Computed values

Mg2VO4 (space group Fd-3m), P substituting for O, 1 in 16 by PBEsol+U -> density of states within about 0.4 eV of the Fermi energy 0.169 states/eV per atom, spin polarization P close to the Fermi level 71.37 %, cell spin magnetic moment 3 μ_B, largest local spin magnetic moment μ_spin 1.332 μ_B
In12Se3S (space group R-3m) by r²SCAN+rVV10 -> density of states within about 0.4 eV of the Fermi energy 0.358 states/eV per atom
Ba4Ag2O (space group P21/m), neutral Ba vacancy (14-fold site), 28-atom cell by DFT-r2SCAN -> density of states within about 0.4 eV of the Fermi energy 0.697 states/eV per atom
Ti4CuGaN2 (space group #187), neutral Ti-site vacancy (site 1 of 2), 32-atom supercell by WC -> density of states within about 0.4 eV of the Fermi energy 0.598 states/eV per atom
ZrSc2RhCu2Al3 (space group #38) by vdW-DF3-opt1 -> density of states within about 0.4 eV of the Fermi energy 0.695 states/eV per atom
NbWAlC (space group #164) by r²SCAN+rVV10 -> density of states within about 0.4 eV of the Fermi energy 0.392 states/eV per atom
BaPd2Au4 (space group #139), neutral Au on the Ba site, 28-atom supercell by DFT-r2SCAN (remark: doubtful) -> density of states within about 0.4 eV of the Fermi energy 0.418 states/eV per atom
Au2Cu2SnSb (space group #107), neutral Sn on the Sb site, 30-atom supercell by DFT-r2SCAN -> density of states within about 0.4 eV of the Fermi energy 0.314 states/eV per atom
TiCoSn (space group #194), neutral Co-site vacancy, 36-atom supercell by DFT-r2SCAN -> density of states within about 0.4 eV of the Fermi energy 0.835 states/eV per atom
Ti5Ge3 (space group #193), Ni replacing Ge, sublattice concentration 1/12 by AM05 -> density of states within about 0.4 eV of the Fermi energy 0.818 states/eV per atom
Sc2CoNiGa10 (space group #123), neutral Ga-site vacancy (next to 7 Ga, 2 Ni and 2 Sc), 28-atom supercell by TM -> density of states within about 0.4 eV of the Fermi energy 0.336 states/eV per atom
Ag2CuSnSe4 (space group I-4) by DFT-r2SCAN -> density of states within about 0.4 eV of the Fermi energy 0.546 states/eV per atom